Simulation summary

Crystal  Space group  Case  Functional  Remark  Result
non-crystalline Al2O3 layer over a non-crystalline InGaZnO4 underlayer  -  In atom (bonded to 4 O at 2.11 to 2.21 Å; 2.6 Å from the defect's centre; 0.4 Å into the amorphous Al2O3 from the interface) at an O vacancy with added 2 F (charge 0; 2.3 Å into the amorphous Al2O3 from the interface) in a stack  PBEsol ΔSCF on HSE06 geometries  atoms' shifts narrowly missed their lab check; one small model of the interface  defect-induced shift in the In 3d binding energy of the same atom 0.46 eV; initial-state component of the In 3d CLS vs. the same atom in the defect-free cell 0.53 eV; core-hole screening contribution to the In 3d shift with respect to the same atom in the absence of the defect -0.07 eV
amorphous oxide with a metal composition of In:Ga:Zn = 3:1:1  -  In atom (with a share of the trapped electrons; neighbours O at 2.09, 2.10 and 2.11 Å; nearest metal In at 2.74 Å; 1.82 Å from the defect) at an O vacancy (charge 0; the missing O was bonded to 3 In and 1 Zn; nearest metals In at 1.8 Å, In at 2.1 Å, Zn at 2.4 Å, In at 2.4 Å and Ga at 2.9 Å)  r²SCAN ΔSCF  not checked against measurements; a learned potential made the glass  ΔBE(In 3d) relative to the In mean in the defect-free film -0.06 eV
amorphous indium zinc oxide with an atomic In:Zn ratio of 1:3  -  In atom (with a share of the trapped electrons; neighbours O at 2.14, 2.15, 2.26 and 2.42 Å; nearest metal In at 2.84 Å; 2.02 Å from the defect) at an O vacancy holding one H (charge -1; as H on metal; the missing O was bonded to 3 In and 1 Zn; nearest metals In at 1.6 Å, In at 2.0 Å, Zn at 2.3 Å, In at 2.7 Å and In at 3.6 Å)  LAK ΔSCF on r²SCAN geometries  not checked against measurements; a learned potential made the glass; it may ionize in a larger cell; metals trap two of the electrons, and in HSE06 such forms are almost never as stable as charge +1; without the cell's charged background, about 0.2 eV higher per unit of positive charge  ΔBE(In 3d) relative to the In mean in the defect-free film -0.59 eV
amorphous indium zinc oxide with an atomic In:Zn ratio of 5:1  -  In atom (neighbours O at 2.15, 2.23, 2.33, 2.34, 2.51 and 2.56 Å; H at 1.73 Å; nearest metal Zn at 3.29 Å; 1.73 Å from the defect) at an O vacancy with one H 2.8 Å away (charge -1; as H on metal; the missing O was bonded to 3 In; the metals nearest to the vacant site are In at 1.5 Å, In at 1.9 Å, In at 2.3 Å, In at 2.8 Å and In at 3.4 Å)  HSE06 ΔSCF on r²SCAN geometries  not checked against measurements; a learned potential made the glass; metals trap two of the electrons, and in HSE06 such forms are almost never as stable as charge +1; without the cell's charged background, about 0.2 eV higher per unit of positive charge  ΔBE(In 3d) relative to the In mean in the defect-free film -0.11 eV
amorphous indium zinc oxide with an atomic In:Zn ratio of 1:5  -  In atom (with a share of the trapped electrons; neighbours O at 2.19, 2.22, 2.23 and 2.23 Å; nearest metal Zn at 3.05 Å; 2.12 Å from the defect) at an O vacancy (charge 0; the missing O was bonded to 1 In and 3 Zn; nearest metals In at 2.1 Å, Zn at 2.2 Å, Zn at 2.5 Å, Zn at 2.7 Å and Zn at 3.1 Å)  r²SCAN ΔSCF  not checked against measurements; a learned potential made the glass; it may ionize in a larger cell  ΔBE(In 3d) relative to the In mean in the defect-free film -0.97 eV
amorphous indium gallium oxide with an atomic In:Ga ratio of 3:1  -  In atom (with a share of the trapped electrons; neighbours O at 2.11, 2.15, 2.15 and 2.21 Å; nearest metal In at 2.86 Å; 3.98 Å from the defect) at interstitial H (charge -1; as a hydroxyl; nearest metals In at 2.5 Å, In at 2.6 Å, In at 2.8 Å, In at 3.0 Å and In at 3.3 Å)  LAK ΔSCF on r²SCAN geometries  not checked against measurements; a learned potential made the glass; it may ionize in a larger cell; metals trap two of the electrons, and in HSE06 such forms are almost never as stable as charge +1; without the cell's charged background, about 0.2 eV higher per unit of positive charge  ΔBE(In 3d) relative to the In mean in the defect-free film -0.30 eV
amorphous oxide with a metal composition of In:Ga:Zn = 5:1:6  -  In atom (neighbours O at 2.01, 2.06, 2.11 and 2.16 Å; nearest metal Zn at 2.92 Å; 2.59 Å from the defect) at an O vacancy (charge +2; the missing O was bonded to 2 In and 1 Ga; nearest metals Ga at 1.8 Å, In at 2.4 Å, In at 2.6 Å, Zn at 3.2 Å and In at 3.5 Å)  HSE06 ΔSCF on r²SCAN geometries  not checked against measurements; a learned potential made the glass; without the cell's charged background, about 0.2 eV higher per unit of positive charge  ΔBE(In 3d) relative to the In mean in the defect-free film 0.78 eV
zinc-blende InP  F-43m  Be on In's site, charge -1, atom: In with 4 P at 2.56 to 2.58 Å, 4.1 Å from the defect  HSE06 ΔSCF on r²SCAN geometries  such values missed their lab check, which had only other elements; one k-point can split like atoms by about 0.3 eV  binding-energy shift of the In 3d photoemission peak from its position in the defect-free material -0.28 eV
amorphous oxide with a metal composition of In:Ga:Zn = 10:1:1  -  In atom (with a share of the trapped electrons; neighbours O at 2.17, 2.30, 2.33 and 2.58 Å; nearest metal In at 3.02 Å; 1.56 Å from the defect) at an O vacancy holding one H (charge -1; as H on metal; the missing O was bonded to 2 In and 1 Ga; nearest metals In at 1.6 Å, In at 2.1 Å, Ga at 2.4 Å, Zn at 3.6 Å and In at 3.9 Å)  HSE06 ΔSCF on r²SCAN geometries  not checked against measurements; a learned potential made the glass; it may ionize in a larger cell; metals trap two of the electrons, and in HSE06 such forms are almost never as stable as charge +1; without the cell's charged background, about 0.2 eV higher per unit of positive charge  ΔBE(In 3d) relative to the In mean in the defect-free film -0.18 eV
amorphous In-Ga-Zn oxide (In:Ga:Zn = 3:1:2)  -  nearest metal to an H on metal at interstitial H (charge -1)  HSE06 ΔSCF on r²SCAN geometries  not checked against measurements; a learned potential made the glass; without the cell's charged background, about 0.2 eV higher per unit of positive charge; some sites include a lasting rearrangement of the glass; most sites probably have a lower form  average In 3d chemical shift at 10 indium sites from the mean indium binding energy in the defect-free film -0.10 eV; In 3d XPS binding-energy shift from the element's average in the defect-free film (lowest of 10 sites occupied by In) -0.50 eV; highest In 3d core-level shift among 10 In sites, relative to the mean In 3d binding energy of the defect-free film 0.16 eV; mean In 3d binding-energy shift of the 4 sites coordinated by 4 O and 1 H, referenced to the mean for In in the defect-free film 0.00 eV; mean In 3d binding-energy shift of the 6 sites coordinated by 5 O and 1 H, referenced to the mean for In in the defect-free film -0.17 eV
a-SiO2 on a-InGaZnO4 (model 2)  -  In atom (bonded to 5 O at 2.04 to 2.44 Å and 1 F at 2.30 Å; bonded to the added F; 1.3 Å into the amorphous InGaZnO4 from the interface) at an O vacancy with added F (charge +1; 0.5 Å into the amorphous SiO2 from the interface) in a stack  r²SCAN ΔSCF on HSE06 geometries  atoms' shifts narrowly missed their lab check; one small model of the interface; includes a wider rearrangement of the stack  In 3d BE shift (reference: mean peak position inside the amorphous InGaZnO4, defect absent) 0.91 eV
amorphous oxide with a metal composition of In:Ga:Zn = 3:2:1  -  In atom (with a share of the trapped electrons; neighbours O at 2.18, 2.18, 2.18 and 2.31 Å; nearest metal In at 2.84 Å; 3.67 Å from the defect) at an O vacancy holding one H (charge -1; as H on metal; the missing O was bonded to 1 In, 1 Ga and 1 Zn; nearest metals Zn at 1.9 Å, Ga at 1.9 Å, In at 2.2 Å, Ga at 3.2 Å and In at 3.7 Å)  LAK ΔSCF on r²SCAN geometries  not checked against measurements; a learned potential made the glass; metals trap two of the electrons, and in HSE06 such forms are almost never as stable as charge +1; without the cell's charged background, about 0.2 eV higher per unit of positive charge  ΔBE(In 3d) relative to the In mean in the defect-free film -0.07 eV
amorphous In-Ga oxide (In:Ga = 2:1)  -  In atom (neighbours O at 2.14, 2.17, 2.19, 2.23, 2.30 and 2.34 Å; nearest metal In at 3.10 Å; 2.68 Å from the defect) at interstitial H (charge +1; as a hydroxyl; nearest metals In at 2.4 Å, In at 2.4 Å, In at 2.7 Å, Ga at 2.7 Å and Ga at 2.9 Å)  r²SCAN ΔSCF  not checked against measurements; a learned potential made the glass; without the cell's charged background, about 0.2 eV higher per unit of positive charge  ΔBE(In 3d) relative to the In mean in the defect-free film 0.26 eV
amorphous indium zinc oxide with an atomic In:Zn ratio of 1:2  -  metal atom (of those within 4 Å) whose 1s level changes most at an O vacancy (charge +2)  r²SCAN ΔSCF  not checked against measurements; a learned potential made the glass; without the cell's charged background, about 0.2 eV higher per unit of positive charge; some sites aren't minima in HSE06; some sites include a lasting rearrangement of the glass  average In 3d chemical shift at 9 indium sites from the mean indium binding energy in the defect-free film 0.30 eV; In 3d XPS binding-energy shift from the element's average in the defect-free film (lowest of 9 sites occupied by In) -0.06 eV; highest In 3d core-level shift among 9 In sites, relative to the mean In 3d binding energy of the defect-free film 0.55 eV
amorphous phase of InGaZnO4 (3 K/ps quench)  -  In atom (with a share of the trapped electrons; neighbours O at 2.19, 2.19, 2.37 and 2.38 Å; nearest metal Ga at 2.64 Å; 4.89 Å from the defect) at an O vacancy holding one H (charge -1; as H on metal; the missing O was bonded to 1 In, 1 Ga and 1 Zn; nearest metals Zn at 1.7 Å, In at 2.0 Å, Ga at 2.6 Å, Ga at 3.4 Å and Ga at 3.6 Å)  LAK ΔSCF on r²SCAN geometries  not checked against measurements; a learned potential made the glass; metals trap two of the electrons, and in HSE06 such forms are almost never as stable as charge +1; without the cell's charged background, about 0.2 eV higher per unit of positive charge  ΔBE(In 3d) relative to the In mean in the defect-free film -0.24 eV
amorphous oxide with a metal composition of In:Ga:Zn = 5:1:3  -  In atom (neighbours O at 2.10, 2.12, 2.20 and 2.22 Å; H at 1.83 Å; nearest metal In at 3.04 Å; 1.83 Å from the defect) at an O vacancy with one H 2.5 Å away (charge -1; as H on metal; the missing O was bonded to 3 In and 1 Zn; the metals nearest to the vacant site are In at 1.6 Å, In at 1.8 Å, Zn at 2.7 Å, In at 2.7 Å and In at 3.3 Å)  HSE06 ΔSCF on r²SCAN geometries  not checked against measurements; a learned potential made the glass; metals trap two of the electrons, and in HSE06 such forms are almost never as stable as charge +1; without the cell's charged background, about 0.2 eV higher per unit of positive charge  ΔBE(In 3d) relative to the In mean in the defect-free film -0.41 eV
amorphous oxide with a metal composition of In:Ga:Zn = 2:1:3  -  In atom (with a share of the trapped electrons; neighbours O at 2.12, 2.37, 2.39, 2.40 and 2.50 Å; nearest metal Zn at 2.70 Å; 2.66 Å from the defect) at interstitial H (charge -1; as a hydroxyl; nearest metals Zn at 2.5 Å, Zn at 2.5 Å, In at 2.7 Å, Ga at 2.7 Å and Zn at 3.2 Å)  HSE06 ΔSCF on r²SCAN geometries  not checked against measurements; a learned potential made the glass; it may ionize in a larger cell; metals trap two of the electrons, and in HSE06 such forms are almost never as stable as charge +1; without the cell's charged background, about 0.2 eV higher per unit of positive charge  ΔBE(In 3d) relative to the In mean in the defect-free film -0.78 eV
amorphous In-Ga-Zn oxide (In:Ga:Zn = 2:3:1)  -  In atom (with a share of the trapped electrons; neighbours O at 2.12, 2.18, 2.25 and 2.54 Å; nearest metal Zn at 3.33 Å; 2.82 Å from the defect) at interstitial H (charge -1; as a hydroxyl; nearest metals Ga at 2.3 Å, In at 2.7 Å, In at 2.8 Å, In at 3.1 Å and Ga at 3.2 Å)  r²SCAN ΔSCF  not checked against measurements; a learned potential made the glass; it may ionize in a larger cell; metals trap two of the electrons, and in HSE06 such forms are almost never as stable as charge +1; without the cell's charged background, about 0.2 eV higher per unit of positive charge  ΔBE(In 3d) relative to the In mean in the defect-free film -1.33 eV
cubic In2O3  -  Re_In center, charge +4, on the In site with 6 O at 2.13 to 2.23 Å, atom: In with 6 O at 2.11 to 2.48 Å, 3.5 Å from the defect  PBEsol ΔSCF on r²SCAN geometries  such values missed their lab check, which had only other elements  In 3d binding energy shift with respect to the corresponding site in the pristine bulk 1.48 eV; In 3d core-level shift with respect to the site-averaged pristine bulk value 1.45 eV
amorphous oxide with a metal composition of In:Ga:Zn = 1:4:1  -  In atom (with a share of the trapped electrons; neighbours O at 2.10, 2.14, 2.25, 2.34 and 2.59 Å; nearest metal Ga at 2.91 Å; 1.86 Å from the defect) at an O vacancy with one H 2.6 Å away (charge -1; as H on metal; the missing O was bonded to 1 In and 2 Ga; the metals nearest to the vacant site are Ga at 1.4 Å, In at 1.9 Å, Ga at 2.1 Å, Zn at 3.1 Å and Ga at 3.4 Å)  r²SCAN ΔSCF  not checked against measurements; a learned potential made the glass; metals trap two of the electrons, and in HSE06 such forms are almost never as stable as charge +1; without the cell's charged background, about 0.2 eV higher per unit of positive charge  ΔBE(In 3d) relative to the In mean in the defect-free film -0.45 eV
amorphous In-Ga oxide (In:Ga = 1:1)  -  In atom (with a share of the trapped electrons; neighbours O at 2.05, 2.18, 2.19, 2.24 and 2.26 Å; nearest metal Ga at 2.80 Å; 2.08 Å from the defect) at an O vacancy (charge 0; the missing O was bonded to 3 In and 1 Ga; nearest metals Ga at 1.6 Å, In at 2.1 Å, In at 2.6 Å, In at 2.6 Å and Ga at 3.6 Å)  HSE06 ΔSCF on r²SCAN geometries  not checked against measurements; a learned potential made the glass  ΔBE(In 3d) relative to the In mean in the defect-free film -0.45 eV
CuAu-I ordered In0.5Ga0.5As  -  S_As-Vac_As associate, In and Ga in alternate (001) planes (the real alloy is mostly random), charge 0, atom: In with 1 Ga at 2.71 Å, 2 As at 2.79 to 2.80 Å and 1 In at 2.92 Å, part of the defect  PBEsol ΔSCF on r²SCAN geometries  such values missed their lab check, which had only other elements; one k-point can split like atoms by about 0.3 eV  binding-energy shift of the In 3d photoemission peak from its position in the defect-free material -0.19 eV
amorphous indium zinc oxide with an atomic In:Zn ratio of 1:1  -  In atom (with a share of the trapped electrons; neighbours O at 2.18, 2.23, 2.25 and 2.60 Å; nearest metal In at 3.07 Å; 1.58 Å from the defect) at an O vacancy with one H 2.2 Å away (charge -1; as H on metal; the missing O was bonded to 2 In and 1 Zn; the metals nearest to the vacant site are In at 1.6 Å, In at 1.8 Å, Zn at 2.3 Å, In at 3.2 Å and In at 3.3 Å)  r²SCAN ΔSCF  not checked against measurements; a learned potential made the glass; the structure isn't a minimum in HSE06; it may ionize in a larger cell; metals trap two of the electrons, and in HSE06 such forms are almost never as stable as charge +1; without the cell's charged background, about 0.2 eV higher per unit of positive charge  ΔBE(In 3d) relative to the In mean in the defect-free film -0.26 eV
amorphous oxide with a metal composition of In:Ga:Zn = 2:1:2  -  In atom (with a share of the trapped electrons; neighbours O at 2.03, 2.16 and 2.19 Å; nearest metal Zn at 2.69 Å; 1.64 Å from the defect) at an O vacancy with one H 3.5 Å away (charge -1; as H on metal; the missing O was bonded to 2 In and 1 Zn; the metals nearest to the vacant site are In at 1.6 Å, Zn at 1.7 Å, Zn at 1.8 Å, In at 3.6 Å and Zn at 4.0 Å)  HSE06 ΔSCF on r²SCAN geometries  not checked against measurements; a learned potential made the glass; metals trap two of the electrons, and in HSE06 such forms are almost never as stable as charge +1; without the cell's charged background, about 0.2 eV higher per unit of positive charge  ΔBE(In 3d) relative to the In mean in the defect-free film 0.08 eV